First-principles data

When the reaction As2(g) → As2* (adsorption of a growth species) on clean (001) surface of GaAs in the c(4×4)α reconstruction (slab model with a 1.28 nm² lateral cell) is calculated with HSE06-D3(BJ)//r2SCAN+rVV10 (remark: not checked against measurements), the adsorption energy (negative if bound) is -1.66 eV.

When a full inhibitor layer of (dimethylamino)trimethylsilane (bound by SiMe3(NMe2) → SiMe3(NMe2)*) on amorphous Al2O3 with 7.2 F per nm² (1.11 nm² cell, 0.9 molecules per nm²) is calculated with transition-state theory on r2SCAN+rVV10 (remark: this method missed its lab check on layers' densities and losses; one more molecule would fit; one patch of a glass that a learned potential made; the slab has a lower form), the log10 of the rate constant of molecular desorption in s⁻¹ (150 °C) is -1.0, the log10 of the rate constant of molecular desorption in s⁻¹ (250 °C) is 3.0, the log10 of the rate constant of molecular desorption in s⁻¹ (350 °C) is 5.7 and the log10 of the rate constant of molecular desorption in s⁻¹ (450 °C) is 7.6.